formula; system; method; remark; total ionisation cross section σ_ion for 70 eV electrons [Å²]; total ionisation cross section σ_ion for 100 eV electrons [Å²]; total ionisation cross section σ_ion for 200 eV electrons [Å²]; total ionisation cross section σ_ion for 500 eV electrons [Å²]; total ionisation cross section σ_ion for 1000 eV electrons [Å²]
gaseous AlCl2(NMe2); name: dichloro(dimethylamido)aluminium; binary-encounter-Bethe (BEB) theory on Hartree-Fock orbitals with an ωB97M-V threshold; not checked against measurements; 16.0; 15.5; 12.2; 7.04; 4.24
gaseous Ti(iPr)Cl3; name: trichloro(isopropyl)titanium; binary-encounter-Bethe (BEB) theory on Hartree-Fock orbitals with an ωB97M-V threshold; "not checked against measurements; Hartree-Fock's electronic state may differ from DFT's"; 19.6; 19.1; 15.1; 8.86; 5.37
gaseous SeI; name: selenium monoiodide; binary-encounter-Bethe (BEB) theory on Hartree-Fock orbitals with an ωB97M-V threshold; not checked against measurements; 9.18; 8.37; 6.05; 3.30; 1.94
gaseous TeHMe; name: hydrido(methyl)tellurium; binary-encounter-Bethe (BEB) theory on Hartree-Fock orbitals with an ωB97M-V threshold; not checked against measurements; 8.72; 8.05; 5.93; 3.29; 1.95
gaseous Ir(SiH3)(CO)2; name: dicarbonyl(silyl)iridium; binary-encounter-Bethe (BEB) theory on Hartree-Fock orbitals with an ωB97M-V threshold; "not checked against measurements; Hartree-Fock's electronic state may differ from DFT's"; 15.4; 15.1; 12.3; 7.36; 4.50
gaseous AsH2Br; name: bromoarsine; binary-encounter-Bethe (BEB) theory on Hartree-Fock orbitals with an ωB97M-V threshold; not checked against measurements; 8.71; 8.06; 5.93; 3.28; 1.94
gaseous BH(NHMe)2; name: bis(methylamino)borane; binary-encounter-Bethe (BEB) theory on Hartree-Fock orbitals with an ωB97M-V threshold; not checked against measurements; 12.4; 12.1; 9.69; 5.71; 3.47
gaseous FeI2(CO)4; name: tetracarbonyldiiodoiron; binary-encounter-Bethe (BEB) theory on Hartree-Fock orbitals with an ωB97M-V threshold; "not checked against measurements; Hartree-Fock's electronic state may differ from DFT's"; 22.3; 21.8; 17.6; 10.7; 6.59
gaseous SnCl2(NHMe2); name: dichloro(dimethylamine)tin; binary-encounter-Bethe (BEB) theory on Hartree-Fock orbitals with an ωB97M-V threshold; not checked against measurements; 17.9; 17.2; 13.2; 7.59; 4.56
gaseous SnOBr2; name: dibromooxotin; binary-encounter-Bethe (BEB) theory on Hartree-Fock orbitals with an ωB97M-V threshold; not checked against measurements; 12.1; 11.6; 8.94; 5.13; 3.08
gaseous MoOCl(OtBu); name: (tert-butoxo)chlorooxomolybdenum; binary-encounter-Bethe (BEB) theory on Hartree-Fock orbitals with an ωB97M-V threshold; "not checked against measurements; Hartree-Fock's electronic state may differ from DFT's"; 19.3; 19.2; 15.7; 9.46; 5.79
gaseous Mg(OH)(OEt); name: ethoxo(hydroxo)magnesium; binary-encounter-Bethe (BEB) theory on Hartree-Fock orbitals with an ωB97M-V threshold; not checked against measurements; 11.6; 11.5; 9.29; 5.54; 3.38
gaseous PBr3; name: phosphorus tribromide; binary-encounter-Bethe (BEB) theory on Hartree-Fock orbitals with an ωB97M-V threshold; not checked against measurements; 14.6; 13.6; 10.2; 5.69; 3.38
gaseous ZnCl(dmae); name: chloro(2-dimethylaminoethoxo)zinc; binary-encounter-Bethe (BEB) theory on Hartree-Fock orbitals with an ωB97M-V threshold; not checked against measurements; 18.6; 18.6; 15.4; 9.52; 5.93
gaseous NI2; name: nitrogen diiodide; binary-encounter-Bethe (BEB) theory on Hartree-Fock orbitals with an ωB97M-V threshold; "not checked against measurements; its ionization threshold is unsure"; 11.9; 11.0; 8.11; 4.51; 2.68
gaseous AlH(NH2)2; name: diamidohydridoaluminium; binary-encounter-Bethe (BEB) theory on Hartree-Fock orbitals with an ωB97M-V threshold; not checked against measurements; 8.45; 8.15; 6.39; 3.71; 2.24